orthorhombic Fe3N2 (001) surface [#62], film 5.5 angstroms in thickness by r2SCAN => γ_surf 1.80 J/m²
SrGa2Al [Pnma], (001) surface, 11.4 Å film by r2SCAN+D3(BJ) => γ_surf 1.03 J/m²